Tb3Al in Pm-3m (+2% uniaxial strain along [111]) was studied in PBE, where its length of lattice vector a equals 4.764 Å, its density equals 7.740 g cm⁻³, its mean nearest-neighbour distance equals 3.343 Å, its shortest bond length from Al to its first coordination sphere equals 3.343 Å, its first-shell Al bond distance (max.) equals 3.394 Å and its mean strain normal to the load axis equals -0.227 %.
Within PBE, MgScSe2I in I-4m2 is found to have a formation energy per atom of -1.2 eV/atom.
SbFeO3 in R3c, No. 161 (spins alternating (0001) planes) was studied in LAK (remark: doubtful: it includes the strain energy of another functional's geometry), where its relative energy vs. the run started from ferromagnetic order equals -1005 meV per Fe atom.
the niobium tungsten sulfide NbWS4 in P-6m2, No. 187 (+3% biaxial strain in the (0001) plane) was studied in GFN1-xTB (tight binding), where its density of states N(E) averaged over approximately E_F ± 0.2 eV equals 0.797 states/eV per atom, its strain energy per atom equals 17.47 meV atom⁻¹ and its mean in-plane stress σ_∥ (positive = tensile) equals 5.129 GPa.
Within LDA, Ge2NI in Pmn2_1, No. 31 is found to have a formation energy per atom of -0.2 eV/atom.
Within PBE, Ag2MgPb in P63/mmc is found to have a V/N of 23 Å3/atom.
Within PBEsol, AuCuSn8 intermetallic in C222, No. 21 (-1% uniaxial strain along [100]) (remark: doubtful: the k-mesh, or the interpolation on it, may be too coarse) is found to have a mean strain normal to the load axis of 0.397 %.
Within MACE-MPA-0 (machine-learned potential), W3Pt intermetallic in Pm-3m, No. 221 is found to have a bulk modulus B of 306 GPa.